- Li<sub>3</sub>AlAs<sub>2</sub>Mo<sub>2</sub>O<sub>14</sub> (P-1, #2), +1.2% strain applied along the [001] axis: r2SCAN+rVV10 computed E<sub>g</sub>^dir 3.190 eV
- TiZrSr<sub>2</sub>O<sub>6</sub> (P4/mcc, #124), biaxially strained by +3% in the (001) plane, cell otherwise fixed: GGA-PBEsol computed E<sub>g</sub>^dir 2.397 eV